Simulation summary

We ran G0W0@r2SCAN (with r2SCAN's spin-orbit coupling added) on MoTeSe (P63mc) and found that its computed min. direct gap (G0W0, incl. SOC) is 1.46 eV and its lowest direct bandgap relative to the fundamental bandgap (one-shot GW with spin-orbit interaction) is 0.44 eV. We ran G0W0@r2SCAN (with r2SCAN's spin-orbit coupling added) on rhombohedral S2 Sb2 Se1 (R-3m, rhombohedral) and found that its computed min. direct gap (G0W0, incl. SOC) is 0.70 eV and its lowest direct bandgap relative to the fundamental bandgap (one-shot GW with spin-orbit interaction) is 0.00 eV.